Computed values

1. cubic CuNi3(111) in Pm-3m, No. 221, 10.1-Å-thick slab: PBE max. atomic spin moment ms 0.566 μ_B